Task: estimate the DFT (r2SCAN) result for tetragonal LaAl4 in I4/mmm (remark: metallic, and in good metals electrons carry most of the heat).
Answer: electronic thermal conductivity by Wiedemann Franz at 300 K 31 W/(m K), bulk over shear modulus 2.51, longitudinal sound speed 5.38 km/s, transverse sound speed 2.74 km/s, mean sound speed 3.07 km/s, Debye temperature 330 K and minimum lattice thermal conductivity 0.79 W/(m K)

Task: estimate the DFT (r2SCAN) result for rhombohedral Ti5In2C3 in R-3m (remark: metallic, and in good metals electrons carry most of the heat).
Answer: electronic thermal conductivity by Wiedemann Franz at 300 K (PBEsol) 54 W/(m K), bulk over shear modulus 1.31, longitudinal sound speed 7.15 km/s, transverse sound speed 4.40 km/s, mean sound speed 4.86 km/s, Debye temperature 599 K and minimum lattice thermal conductivity 1.5 W/(m K)

Q: What does DFT (r2SCAN) give for tetragonal Zr4ZnGa in I422 (remark: metallic, and in good metals electrons carry most of the heat)?
A: The electronic thermal conductivity by Wiedemann Franz at 300 K is 13 W/(m K), the bulk over shear modulus is 2.15, the longitudinal sound speed is 5.03 km/s, the transverse sound speed is 2.70 km/s, the mean sound speed is 3.01 km/s, the Debye temperature is 330 K and the minimum lattice thermal conductivity is 0.78 W/(m K).

Task: estimate the DFT (r2SCAN) result for Nb4InC2S in P-6m2 (remark: metallic, and in good metals electrons carry most of the heat).
Answer: electronic thermal conductivity by Wiedemann Franz at 300 K 27 W/(m K), bulk over shear modulus 1.73, longitudinal sound speed 6.48 km/s, transverse sound speed 3.70 km/s, mean sound speed 4.11 km/s, Debye temperature 499 K and minimum lattice thermal conductivity 1.3 W/(m K)

Task: estimate the DFT (r2SCAN) result for NbAuAl in P63/mmc (remark: metallic, and in good metals electrons carry most of the heat).
Answer: electronic thermal conductivity by Wiedemann Franz at 300 K 12 W/(m K), bulk over shear modulus 2.16, longitudinal sound speed 5.03 km/s, transverse sound speed 2.69 km/s, mean sound speed 3.01 km/s, Debye temperature 350 K and minimum lattice thermal conductivity 0.89 W/(m K)

Q: What does DFT (r2SCAN) give for tetragonal ZrTiAg in I4mm (remark: metallic, and in good metals electrons carry most of the heat)?
A: The electronic thermal conductivity by Wiedemann Franz at 300 K is 31 W/(m K), the bulk over shear modulus is 2.43, the longitudinal sound speed is 4.95 km/s, the transverse sound speed is 2.55 km/s, the mean sound speed is 2.86 km/s, the Debye temperature is 318 K and the minimum lattice thermal conductivity is 0.78 W/(m K).

Task: estimate the DFT (r2SCAN) result for cubic Al3Ge in Pm-3m (remark: metallic, and in good metals electrons carry most of the heat).
Answer: electronic thermal conductivity by Wiedemann Franz at 300 K (PBEsol) 110 W/(m K), bulk over shear modulus 6.20, longitudinal sound speed 5.06 km/s, transverse sound speed 1.84 km/s, mean sound speed 2.09 km/s, Debye temperature 245 K and minimum lattice thermal conductivity 0.75 W/(m K)

Task: estimate the DFT (r2SCAN) result for Ti3P-type Nb3Si (remark: metallic, and in good metals electrons carry most of the heat).
Answer: electronic thermal conductivity by Wiedemann Franz at 300 K (PBEsol) 6.6 W/(m K), bulk over shear modulus 2.46, longitudinal sound speed 6.26 km/s, transverse sound speed 3.21 km/s, mean sound speed 3.60 km/s, Debye temperature 417 K and minimum lattice thermal conductivity 1.1 W/(m K)
In experiments on Nb3Si (A15, Pm-3n), the Debye temperature is 310 K.

Task: estimate the DFT (r2SCAN) result for ScPdCuSn in F-43m (remark: metallic, and in good metals electrons carry most of the heat).
Answer: electronic thermal conductivity by Wiedemann Franz at 300 K (PBEsol) 22 W/(m K), bulk over shear modulus 3.93, longitudinal sound speed 4.51 km/s, transverse sound speed 1.96 km/s, mean sound speed 2.22 km/s, Debye temperature 257 K and minimum lattice thermal conductivity 0.71 W/(m K)

Task: estimate the DFT (r2SCAN) result for Ca3AlO in Pm-3m (remark: metallic, and in good metals electrons carry most of the heat).
Answer: electronic thermal conductivity by Wiedemann Franz at 300 K (PBEsol) 18 W/(m K), bulk over shear modulus 1.71, longitudinal sound speed 6.37 km/s, transverse sound speed 3.65 km/s, mean sound speed 4.06 km/s, Debye temperature 428 K and minimum lattice thermal conductivity 0.96 W/(m K)

Q: What does DFT (r2SCAN) give for tetragonal Y2GaSi2 in P4/mbm (remark: metallic, and in good metals electrons carry most of the heat)?
A: The electronic thermal conductivity by Wiedemann Franz at 300 K is 23 W/(m K), the bulk over shear modulus is 1.67, the longitudinal sound speed is 5.35 km/s, the transverse sound speed is 3.09 km/s, the mean sound speed is 3.43 km/s, the Debye temperature is 373 K and the minimum lattice thermal conductivity is 0.85 W/(m K).

Q: What does DFT (r2SCAN) give for orthorhombic LaYPtCu in Amm2 (remark: metallic, and in good metals electrons carry most of the heat)?
A: The electronic thermal conductivity by Wiedemann Franz at 300 K is 22 W/(m K), the bulk over shear modulus is 3.59, the longitudinal sound speed is 3.53 km/s, the transverse sound speed is 1.59 km/s, the mean sound speed is 1.79 km/s, the Debye temperature is 186 K and the minimum lattice thermal conductivity is 0.45 W/(m K).

Task: estimate the DFT (r2SCAN) result for orthorhombic Ni2Pt in Cmcm (remark: metallic, and in good metals electrons carry most of the heat).
Answer: electronic thermal conductivity by Wiedemann Franz at 300 K (PBEsol) 170 W/(m K), bulk over shear modulus 2.48, longitudinal sound speed 5.00 km/s, transverse sound speed 2.56 km/s, mean sound speed 2.87 km/s, Debye temperature 370 K and minimum lattice thermal conductivity 1.1 W/(m K)

Task: estimate the DFT (r2SCAN) result for SrCu2GeSi in I4mm (remark: metallic, and in good metals electrons carry most of the heat).
Answer: electronic thermal conductivity by Wiedemann Franz at 300 K 70 W/(m K), bulk over shear modulus 1.55, longitudinal sound speed 5.22 km/s, transverse sound speed 3.08 km/s, mean sound speed 3.41 km/s, Debye temperature 389 K and minimum lattice thermal conductivity 0.93 W/(m K)

Q: What does DFT (r2SCAN) give for orthorhombic HfZr2N in Cmc21 (remark: metallic, and in good metals electrons carry most of the heat)?
A: The electronic thermal conductivity by Wiedemann Franz at 300 K is 12 W/(m K), the bulk over shear modulus is 1.78, the longitudinal sound speed is 5.30 km/s, the transverse sound speed is 3.00 km/s, the mean sound speed is 3.34 km/s, the Debye temperature is 380 K and the minimum lattice thermal conductivity is 0.92 W/(m K).

Q: What does DFT (r2SCAN) give for orthorhombic Ho3Cu4Ge4 in Immm (remark: metallic, and in good metals electrons carry most of the heat)?
A: The electronic thermal conductivity by Wiedemann Franz at 300 K is 35 W/(m K), the bulk over shear modulus is 1.45, the longitudinal sound speed is 4.82 km/s, the transverse sound speed is 2.89 km/s, the mean sound speed is 3.20 km/s, the Debye temperature is 369 K and the minimum lattice thermal conductivity is 0.89 W/(m K).